Relaxed structures from a DFT study of the step N-H* + HfCl4 → N-HfCl3* + HCl on aminated monoclinic HfO2(001), with 3.8 bridging NH2 and 3.8 bridging OH per nm²

They can include metastable forms, forms that only their symmetry keeps from distorting, and reference structures, such as a clean host or a free molecule. Many lattices were held, and may come from another functional. Learned potentials proposed many of the starting structures, and made any amorphous part.

A slab (3 Cl, 23 H, 33 Hf, 8 N and 64 O atoms), relaxed in r2SCAN+rVV10 with the first 40 atoms held:
131
Lattice="10.179 0 0 0 10.3684 0 0 0 24" pbc="T T F"
H 9.373 1.047 4.75
H 4.284 1.05 4.751
H 4.287 6.232 4.75
H 9.374 6.232 4.751
H 3.098 2.048 5.24
H 8.188 2.046 5.238
H 3.101 7.231 5.236
H 8.187 7.23 5.238
N 3.767 1.36 5.565
N 8.857 1.359 5.564
N 3.769 6.543 5.563
N 8.856 6.543 5.564
O 4.429 3.962 6.008
O 9.518 3.962 6.008
O 4.428 9.146 6.008
O 9.518 9.146 6.008
H 0.518 0.019 6.116
H 5.608 0.019 6.115
H 0.519 5.203 6.115
H 5.607 5.203 6.119
O 1.145 0.739 6.389
O 6.234 0.739 6.39
O 1.146 5.925 6.388
O 6.234 5.923 6.392
Hf 2.993 4.974 6.906
Hf 8.082 4.974 6.907
Hf 2.992 10.159 6.907
Hf 8.082 10.158 6.907
Hf 5.071 2.413 7.133
Hf 10.161 2.412 7.132
Hf 5.071 7.597 7.133
Hf 10.16 7.596 7.133
O 1.775 3.385 7.387
O 6.864 3.384 7.387
O 1.775 8.568 7.387
O 6.864 8.569 7.387
O 3.574 1.24 8.221
O 8.664 1.239 8.22
O 3.574 6.424 8.22
O 8.663 6.423 8.221
O 4.038 3.899 8.519
O 9.126 3.895 8.518
O 4.035 9.08 8.524
O 9.132 9.083 8.514
O 0.782 1.693 9.075
O 5.871 1.687 9.067
O 0.778 6.878 9.073
O 5.873 6.871 9.069
Hf 2.467 2.778 9.402
Hf 7.552 2.775 9.398
Hf 2.46 7.964 9.407
Hf 7.558 7.957 9.394
Hf 4.69 0.225 9.856
Hf 9.795 0.219 9.858
Hf 4.689 5.414 9.857
Hf 9.787 5.402 9.854
O 1.321 4.299 10.111
O 6.396 4.294 10.117
O 1.329 9.493 10.12
O 6.402 9.479 10.102
O 3.12 1.334 10.807
O 8.217 1.332 10.796
O 3.121 6.521 10.794
O 8.216 6.511 10.79
O 8.715 9.016 11.046
O 3.622 3.837 11.07
O 8.7 3.838 11.066
O 3.625 9.032 11.089
O 5.436 0.882 11.734
O 0.344 6.047 11.743
O 0.33 0.862 11.774
O 5.425 6.073 11.752
Hf 2.065 4.953 12.007
Hf 7.131 4.953 11.998
Hf 2.067 10.141 12.038
Hf 7.146 10.129 11.979
Hf 9.39 7.577 12.447
Hf 4.269 2.384 12.469
Hf 9.354 2.395 12.463
Hf 4.286 7.606 12.488
O 0.859 3.487 12.774
O 5.955 3.484 12.797
O 0.905 8.64 12.756
O 5.987 8.664 12.786
O 7.798 6.461 13.345
O 2.686 1.304 13.388
O 7.755 1.261 13.373
O 2.716 6.469 13.353
O 3.173 3.944 13.632
O 8.248 3.937 13.625
O 8.287 9.12 13.582
O 3.186 9.164 13.684
O 4.985 1.751 14.443
O 9.98 1.842 14.475
O 4.979 6.984 14.49
O 10.05 6.989 14.456
Hf 1.617 2.799 14.717
Hf 6.747 2.781 14.704
Hf 1.683 7.937 14.72
Hf 6.809 7.878 14.704
H 6.022 0.028 14.907
Hf 8.872 0.15 14.923
Hf 3.743 5.393 14.973
Hf 8.852 5.379 14.959
Hf 3.638 0.29 15.102
O 5.613 4.436 15.426
O 0.504 9.627 15.381
O 5.602 9.642 15.361
O 0.512 4.474 15.46
H 1.101 0.009 15.701
H 1.15 5.196 15.742
H 6.227 5.141 15.765
O 2.09 1.227 15.868
O 7.374 1.171 15.914
O 2.29 6.39 15.864
O 7.436 6.383 15.879
N 8.017 9.034 16.238
N 2.964 3.807 16.264
N 8.063 3.77 16.265
N 2.91 8.988 16.304
H 3.646 3.127 16.591
H 8.75 3.094 16.583
H 3.619 8.341 16.641
H 8.597 8.357 16.724
H 2.456 4.098 17.093
H 7.567 4.073 17.098
H 2.408 9.279 17.139
Hf 6.715 10.169 17.357
Cl 4.64 1.196 17.527
Cl 5.615 8.223 18.243
Cl 8.067 0.593 19.103

A slab (3 Cl, 23 H, 33 Hf, 8 N and 64 O atoms), relaxed in rev-vdW-DF2 with the first 40 atoms held:
131
Lattice="10.179 0 0 0 10.3684 0 0 0 24" pbc="T T F"
H 9.373 1.047 4.75
H 4.284 1.05 4.751
H 4.287 6.232 4.75
H 9.374 6.232 4.751
H 3.098 2.048 5.24
H 8.188 2.046 5.238
H 3.101 7.231 5.236
H 8.187 7.23 5.238
N 3.767 1.36 5.565
N 8.857 1.359 5.564
N 3.769 6.543 5.563
N 8.856 6.543 5.564
O 4.429 3.962 6.008
O 9.518 3.962 6.008
O 4.428 9.146 6.008
O 9.518 9.146 6.008
H 0.518 0.019 6.116
H 5.608 0.019 6.115
H 0.519 5.203 6.115
H 5.607 5.203 6.119
O 1.145 0.739 6.389
O 6.234 0.739 6.39
O 1.146 5.925 6.388
O 6.234 5.923 6.392
Hf 2.993 4.974 6.906
Hf 8.082 4.974 6.907
Hf 2.992 10.159 6.907
Hf 8.082 10.158 6.907
Hf 5.071 2.413 7.133
Hf 10.161 2.412 7.132
Hf 5.071 7.597 7.133
Hf 10.16 7.596 7.133
O 1.775 3.385 7.387
O 6.864 3.384 7.387
O 1.775 8.568 7.387
O 6.864 8.569 7.387
O 3.574 1.24 8.221
O 8.664 1.239 8.22
O 3.574 6.424 8.22
O 8.663 6.423 8.221
O 4.045 3.898 8.535
O 9.134 3.895 8.533
O 4.042 9.079 8.539
O 9.139 9.082 8.529
O 0.788 1.685 9.086
O 5.876 1.681 9.079
O 0.784 6.87 9.083
O 5.878 6.864 9.08
Hf 2.471 2.779 9.422
Hf 7.556 2.776 9.419
Hf 2.464 7.964 9.427
Hf 7.562 7.958 9.415
Hf 4.692 0.226 9.878
Hf 9.797 0.221 9.881
Hf 4.69 5.416 9.88
Hf 9.788 5.404 9.876
O 1.321 4.29 10.147
O 6.402 9.471 10.137
O 6.396 4.286 10.152
O 1.328 9.484 10.158
O 3.118 1.334 10.837
O 8.215 1.332 10.825
O 3.119 6.521 10.824
O 8.213 6.511 10.819
O 3.632 3.836 11.109
O 8.71 3.837 11.105
O 3.635 9.032 11.128
O 8.724 9.015 11.085
O 0.339 0.871 11.805
O 5.442 0.888 11.768
O 0.353 6.056 11.774
O 5.432 6.079 11.786
Hf 7.137 4.951 12.043
Hf 7.151 10.128 12.026
Hf 2.072 4.951 12.053
Hf 2.073 10.14 12.084
Hf 4.274 2.382 12.518
Hf 9.359 2.393 12.511
Hf 4.288 7.604 12.536
Hf 9.393 7.575 12.495
O 0.86 3.499 12.839
O 0.904 8.653 12.823
O 5.989 8.67 12.845
O 5.956 3.492 12.858
O 2.685 1.303 13.446
O 7.756 1.263 13.428
O 2.713 6.468 13.41
O 7.798 6.46 13.399
O 8.296 9.12 13.642
O 3.184 3.942 13.693
O 8.259 3.938 13.686
O 3.196 9.163 13.747
O 4.993 1.749 14.509
O 9.988 1.839 14.538
O 10.055 6.988 14.518
O 4.982 6.986 14.555
Hf 1.624 2.801 14.79
Hf 6.757 2.783 14.775
Hf 1.69 7.941 14.793
Hf 6.816 7.881 14.769
H 6.053 0.044 15.018
Hf 8.88 0.145 14.995
Hf 3.754 5.387 15.043
Hf 8.863 5.373 15.03
Hf 3.651 0.284 15.173
O 5.613 9.637 15.447
O 5.628 4.439 15.509
O 0.524 4.474 15.55
O 0.512 9.622 15.481
H 1.118 0.019 15.798
H 1.172 5.211 15.829
H 6.252 5.16 15.843
O 2.291 6.383 15.944
O 2.096 1.224 15.951
O 7.379 1.167 15.989
O 7.432 6.375 15.955
N 2.983 3.802 16.348
N 8.081 3.764 16.349
N 8.027 9.023 16.319
N 2.931 8.98 16.389
H 3.671 3.118 16.683
H 8.775 3.085 16.674
H 3.645 8.327 16.733
H 8.622 8.343 16.804
H 2.465 4.098 17.181
H 7.575 4.07 17.187
H 2.418 9.272 17.228
Hf 6.738 10.161 17.465
Cl 4.658 1.195 17.612
Cl 5.641 8.231 18.387
Cl 8.124 0.608 19.183

A slab (3 Cl, 23 H, 33 Hf, 8 N and 64 O atoms), relaxed in PBEsol with the first 40 atoms held:
131
Lattice="10.179 0 0 0 10.3684 0 0 0 24" pbc="T T F"
H 9.373 1.047 4.75
H 4.284 1.05 4.751
H 4.287 6.232 4.75
H 9.374 6.232 4.751
H 3.098 2.048 5.24
H 8.188 2.046 5.238
H 3.101 7.231 5.236
H 8.187 7.23 5.238
N 3.767 1.36 5.565
N 8.857 1.359 5.564
N 3.769 6.543 5.563
N 8.856 6.543 5.564
O 4.429 3.962 6.008
O 9.518 3.962 6.008
O 4.428 9.146 6.008
O 9.518 9.146 6.008
H 0.518 0.019 6.116
H 5.608 0.019 6.115
H 0.519 5.203 6.115
H 5.607 5.203 6.119
O 1.145 0.739 6.389
O 6.234 0.739 6.39
O 1.146 5.925 6.388
O 6.234 5.923 6.392
Hf 2.993 4.974 6.906
Hf 8.082 4.974 6.907
Hf 2.992 10.159 6.907
Hf 8.082 10.158 6.907
Hf 5.071 2.413 7.133
Hf 10.161 2.412 7.132
Hf 5.071 7.597 7.133
Hf 10.16 7.596 7.133
O 1.775 3.385 7.387
O 6.864 3.384 7.387
O 1.775 8.568 7.387
O 6.864 8.569 7.387
O 3.574 1.24 8.221
O 8.664 1.239 8.22
O 3.574 6.424 8.22
O 8.663 6.423 8.221
O 4.035 3.901 8.517
O 9.123 3.898 8.516
O 4.031 9.082 8.522
O 9.129 9.086 8.513
O 0.778 1.698 9.073
O 5.867 1.694 9.066
O 0.774 6.883 9.071
O 5.869 6.877 9.066
Hf 2.462 2.788 9.4
Hf 7.547 2.785 9.397
Hf 2.455 7.974 9.406
Hf 7.553 7.967 9.393
Hf 4.681 0.234 9.853
Hf 9.784 0.229 9.856
Hf 4.678 5.424 9.854
Hf 9.776 5.412 9.851
O 1.308 4.302 10.109
O 6.383 4.298 10.114
O 1.314 9.496 10.12
O 6.389 9.482 10.1
O 3.109 1.337 10.806
O 8.205 1.335 10.797
O 3.11 6.525 10.794
O 8.205 6.515 10.788
O 8.699 9.018 11.044
O 3.606 3.838 11.064
O 8.684 3.838 11.061
O 3.609 9.033 11.083
O 5.422 0.882 11.732
O 0.33 6.049 11.74
O 5.411 6.074 11.748
O 0.317 0.865 11.769
Hf 2.049 4.949 12.003
Hf 7.116 4.95 11.993
Hf 2.051 10.137 12.035
Hf 7.129 10.125 11.979
Hf 9.367 7.574 12.444
Hf 4.248 2.379 12.464
Hf 9.331 2.388 12.462
Hf 4.262 7.6 12.483
O 0.836 3.487 12.771
O 5.933 3.484 12.791
O 0.882 8.642 12.755
O 5.965 8.66 12.78
O 2.69 6.469 13.349
O 7.773 6.464 13.339
O 2.664 1.306 13.385
O 7.731 1.262 13.372
O 3.149 3.945 13.624
O 8.225 3.942 13.617
O 8.262 9.122 13.58
O 3.16 9.165 13.678
O 4.962 1.754 14.44
O 9.948 1.849 14.475
O 4.947 6.994 14.486
O 10.018 7.001 14.455
Hf 1.583 2.812 14.711
Hf 6.719 2.797 14.698
Hf 1.652 7.949 14.715
Hf 6.778 7.89 14.694
H 6.002 0.074 14.935
Hf 8.838 0.153 14.924
Hf 8.826 5.383 14.949
Hf 3.716 5.394 14.962
Hf 3.607 0.295 15.092
O 5.594 4.455 15.415
O 0.473 9.639 15.381
O 5.571 9.652 15.354
O 0.489 4.49 15.455
H 1.091 0.051 15.68
H 1.15 5.236 15.716
H 6.231 5.187 15.727
O 2.043 1.223 15.858
O 7.338 1.181 15.915
O 2.245 6.38 15.854
O 7.387 6.376 15.867
N 7.973 9.035 16.236
N 2.936 3.806 16.25
N 8.035 3.783 16.252
N 2.873 8.992 16.294
H 3.619 3.113 16.587
H 8.728 3.098 16.572
H 8.558 8.347 16.722
H 3.598 8.355 16.653
H 2.422 4.113 17.082
H 7.533 4.093 17.09
H 2.357 9.298 17.125
Hf 6.67 10.171 17.354
Cl 4.585 1.188 17.497
Cl 5.556 8.256 18.258
Cl 7.985 0.578 19.128
